Simulation summary

- Cu2TeCl (I-42d, #122): r²SCAN+rVV10 volume 22.1 Å³ per atom
- Au(100)/NaTlO2(10-14) stack: r²SCAN+rVV10 (remark: this method failed a lab check: work of separation) work of separation 0.956 J/m²
- tetradymite-type Sb2Te2Se: r²SCAN+D4 formation energy -0.19 eV per atom
- Pb on ZnTe(110): r²SCAN with HSE06 band edges (remark: this method failed a lab check: a barrier's change between two contacts on one III–V crystal; this method failed a lab check: a barrier's change between two nitrides or other such compounds on Si or Ge) electron barrier 1.18 eV, hole barrier 0.776 eV
- RuAl(110) on C-terminated MoC(0001): r²SCAN+rVV10 work of separation 5.90 J/m², work of adhesion (at most twice the metal's surface energy) 5.40 J/m², contact angle 0 degrees, spacing 1.51 Å
- TiN(100) deposited on rhombohedral GeTe(11-20): r²SCAN+rVV10 with HSE06 band edges (remark: this method failed a lab check: a barrier's change between two metals on one substrate) electron barrier 0.260 eV
- Fm-3m ScSe(100) on R-3m CsICl2(11-20): r²SCAN+rVV10 shortest distance across 2.32 Å, interface dipole -1.08 eV
- GaSb/Hg0.4375Zn0.1875Mg0.375Se on GaSb(110): HSE06 with spin–orbit coupling (remark: this method failed a lab check: barrier for electrons) electron barrier from the first layer into the second -0.861 eV
- Ag(110)/NbAs2(20-1) stack, fit 4: r²SCAN+rVV10 work of separation 1.76 J/m², shortest distance across 2.44 Å, contact potential -0.810 eV
- interface of GaSb0.75As0.25 with Ga0.375In0.625As, pseudomorphic on InP(001): HSE06 with spin–orbit coupling electron barrier from the first layer into the second -0.683 eV, hole barrier from the first layer into the second 0.584 eV, calculated first layer's gap 0.634 eV, calculated second layer's gap 0.536 eV
- Os(0001) on TaN-terminated tungsten carbide-structured TaN(10−11): r²SCAN+rVV10 work of separation 3.98 J/m², work of adhesion (at most twice the metal's surface energy) 3.98 J/m², contact angle 84.7 degrees, spacing 2.13 Å
- Nb2Mo (I4/mmm), (211) surface: r²SCAN surface energy 2.82 J/m²
- Fe(110)/ZrRu(110) stack: r²SCAN+rVV10 work of separation 4.39 J/m², shortest distance across 2.58 Å, contact potential 0.783 eV
- ZrSiTe contact to 1L BiOI: r²SCAN+rVV10 with HSE06 band edges (remark: this method failed a lab check: a barrier's change between two contacts, against spectra) electron barrier 0.115 eV, hole barrier 1.94 eV
- Si(100)/BeO(10-10) stack: r²SCAN+rVV10 work of separation 1.01 J/m², shortest distance across 1.83 Å, interface dipole 1.50 eV
- film of Lu2O3(100) on SnO(001): r²SCAN+rVV10 with HSE06 band edges valence offset (film less substrate) -3.98 eV, conduction offset (film less substrate) 1.50 eV